{"formula": "La2Ba2Se5 (130)", "sg": "Cmcm", "xc": "r2SCAN+rVV10", "surface energy [J/m2]": 0.56}